DFT results

a Ga vacancy with added 2 H near the interface of amorphous HfO2 on amorphous InGa3Zn2O8, 3.0 Å into the amorphous InGa3Zn2O8 from interface 1 by HISS (remark: one site in one model; a metastable level in HSE06; includes a wider rearrangement of the stack; the same calculation in HSE06 missed its lab check) => (0/-1) charge transition level above the a-InGa₃Zn₂O₈ VBM 1.25 eV
O_i near the a-Al₂O₃/a-InGa₃Zn₂O₈ interface, 1.6 Å into the amorphous InGa3Zn2O8 from interface 2, bonded to 1 O at charge +2, bonded to 2 Ga + 1 Zn at charge -2 by HISS (remark: one site in one model; the same calculation in HSE06 missed its lab check) => (+1/0) charge transition level above the a-InGa₃Zn₂O₈ VBM 2.09 eV